Simulation summary

## α-quartz silica, Cuᵢ–N_O complex, charge -1, spin 1/2, about C1 symmetry, nucleus: Si with 4 O at 1.65 to 1.74 Å and 1 Cu at 2.31 Å, 2.31 Å from the atom with the most spin
DD-PBE0 on HSE06 geometries results
remark: this charge is never the stable one
Voronoi spin population of the atom: 0.268 electrons

## diamond cubic Si [Fd-3m], Ga on Si's site next to interstitial Fe, charge +1, spin 2, about Cs symmetry, nucleus: Si with 4 Si at 2.35 to 2.42 Å and 1 Fe at 2.46 Å, 2.46 Å from the atom with the most spin, mean of 2 alike
DFT-HSE06 results
Voronoi spin population of the atom: 0.043 electrons
integrated s spin density inside the atomic PAW sphere: -0.001 electrons
p-orbital spin population in the atom's PAW sphere: 0.015 electrons
d contribution to the site's PAW-sphere spin magnetisation: 0.004 electrons

## 4H-SiC [P63mc], vacancy of Si next to interstitial H, 4H polytype, charge -1, spin 1, on the hexagonal site of Si, about C3v symmetry, nucleus: Si with 4 C at 1.88 to 1.89 Å, 4.65 Å from the atom with the most spin, mean of 3 alike
DFT-HSE06 results
Voronoi spin population of the atom: 0.003 electrons
p-orbital spin population in the atom's PAW sphere: 0.001 electrons

## zinc-blende GaP [F-43m], vacancy of P, charge -2, spin 1/2, about C2 symmetry, nucleus: Ga with 3 P at 2.41 to 2.57 Å and 1 Ga at 2.84 Å, with the most spin, mean of 2 alike
r²SCAN on HSE06 geometries results
remark: this charge is never the stable one
Voronoi spin population of the atom: 0.154 electrons

## β-silicon nitride, point defect Ptᵢ, charge -1, spin 1/2, about C3h symmetry, nucleus: Si with 4 N at 1.76 to 1.78 Å, 2.58 Å from the atom with the most spin, mean of 3 alike
DD-PBE0 on HSE06 geometries results
remark: this charge is never the stable one
Voronoi spin population of the atom: 0.032 electrons

## aluminum nitride, Hᵢ–V_Al complex, charge +1, spin 3/2, about Cs symmetry, nucleus: Al with 4 N at 1.87 to 1.88 Å, 1.88 Å from the atom with the most spin, mean of 2 alike, the higher in isotropic coupling's size of 2 such
DD-PBE0 on HSE06 geometries results
remark: a state with opposed spins is lower; the ground state is unsure
Voronoi spin population of the atom: 0.001 electrons

## monoclinic hafnium oxide, point defect Ni_Hf, charge 0, spin 1, about C1 symmetry, nucleus: Hf with 7 O at 2.03 to 2.21 Å, 4.11 Å from the atom with the most spin
DFT-HSE06 results
remark: the ground state is unsure
Voronoi spin population of the atom: -0.009 electrons
p-orbital spin population in the atom's PAW sphere: -0.001 electrons
d contribution to the site's PAW-sphere spin magnetisation: -0.009 electrons